Q: What does r²SCAN give for BaMo2O6 (P-1) (non-spin-polarized)?
A: The V/N is 14.6 Å³ per atom.

Q: What does r2SCAN+rVV10 give for Mg2Cr2S5 (P-6m2)?
A: The V/N is 18.5 Å³ per atom.

Q: What does r²SCAN give for Cu2NbO3 (Pca2_1) (remark: the magnetic order is undecided)?
A: The highest magnetic moment on any atom is 0.65 μ_B, the saturation magnetisation μ_0M_s is 0.05 T, the spin polarization ratio at the Fermi energy (absolute value) is 56 % and the magnetic energy difference ΔE = E_other − E_FM (lowest-energy other order) is 1 meV per magnetic atom.

Q: What does r²SCAN give for PtSi2O6 (P2_1/c)?
A: The formation energy from the elements is -2.15 eV/atom.

Task: estimate the r2SCAN+rVV10 result for ZrAs2Se5 (P-6m2).
Answer: density ρ 5.49 g/cc, formation energy with respect to competing phases 105 meV/atom, atomization energy per atom 3.78 eV/atom and electronic DOS g(E_F) 0.31 per eV per atom

Task: estimate the r2SCANh result for Li5MgMnN4 (Pmmn).
Answer: calculated lowest direct bandgap 1.81 eV and density ρ 2.73 g/cc

Q: What does r²SCAN give for InVO4 (P-1)?
A: The bulk modulus K is 93 GPa.
In experiments on InVO4 (CrVO4-type, Cmcm), the bulk modulus is 69 GPa.

Q: What does r²SCAN give for a (010)-oriented Ru2WReO8 surface (Pnn2)?
A: The γ_surf is 1.65 J m-2.

Q: What does r²SCAN give for a (111)-oriented K5Ag8ScF32 surface (P422) (remark: may be polar)?
A: The γ_surf is 0.35 J m-2.

Task: estimate the r²SCAN result for La6VN (P4/nmm).
Answer: total magnetic moment per atom 0.00 Bohr magnetons per atom

Task: estimate the r2SCAN+U result for Li2Fe(O2)(PO4) (P2_1/m).
Answer: calculated energy gap 2.01 eV

Task: estimate the r²SCAN result for Cu2PtSi (C2/c).
Answer: density ρ 11.33 g/cc, formation energy with respect to competing phases 5 meV/atom, atomization energy per atom 4.87 eV/atom and electronic DOS g(E_F) 0.27 per eV per atom

Task: estimate the r²SCAN result for NbV2C2 (R-3m).
Answer: bulk modulus K 243 GPa

Q: What does HSE06 give for chromium orthovanadate (Cc)?
A: The calculated energy gap is 2.53 eV.
Experiment gives CrVO4 (phase II) a band gap of 2.6 eV.

Task: estimate the r²SCAN result for Mn2CrTe3 (Ibam).
Answer: formation energy from the elements -0.45 eV/atom

Q: What does r²SCAN give for Co2TiIn (Pmma)?
A: The density ρ is 7.57 g/cc, the formation energy with respect to competing phases is 162 meV/atom, the atomization energy per atom is 4.24 eV/atom and the electronic DOS g(E_F) is 0.72 per eV per atom.

Task: estimate the r²SCAN result for bismuth trioxide (P2_12_12_1).
Answer: density ρ 9.80 g/cc, formation energy with respect to competing phases 87 meV/atom and atomization energy per atom 3.81 eV/atom
Experiment gives Bi2O3 (P21/c) a cohesive energy of 1735.6 kJ/mol (298.15 K, enthalpy of atomisation at 298 K). Experiment gives Bi2O3 (α (bismite), P21/c) a density of 9.371 g/cm³ (298 K, X-ray density).

Q: What does r²SCAN give for L12-ordered Fe3Pt?
A: The density ρ is 11.46 g/cc, the formation energy with respect to competing phases is 52 meV/atom, the atomization energy per atom is 5.07 eV/atom and the electronic DOS g(E_F) is 0.93 per eV per atom.

Q: What does HSE06 give for Cs2Na2Tc2O3(PO4)2 (R32)?
A: The total magnetic moment per atom is 0.00 Bohr magnetons per atom.

Q: What does r2SCAN+U give for Cu3FeRh4O9 (R3m)?
A: The bulk modulus K is 194 GPa.

Q: What does r²SCAN give for a (11-23)-oriented LiSbN2 surface (R-3m) (remark: may be polar)?
A: The γ_surf is 1.80 J m-2.

Q: What does r²SCAN give for Mg3MoN4 (P-1)?
A: The formation energy from the elements is -0.91 eV/atom.

Task: estimate the G0W0 with spin-orbit coupling result for Li2CdSnTe4 (Pmn21).
Answer: calculated energy gap 1.95 eV

Q: What does r2SCAN+rVV10 give for BiCu3SnS4 (P3m1)?
A: The V/N is 19.5 Å³ per atom.